First-principles data

tetragonal TiNbO₄ in P-42₁m, (100) face, 9.5 Å thick film by DFT-r2SCAN (remark: doubtful: it includes the strain energy of another functional's geometry) => γ_surf 0.92 J/m2
rhombohedral TiMoC₂ in R-3m by DFT-PBEsol => cell volume per atom 10.0 Å³ per atom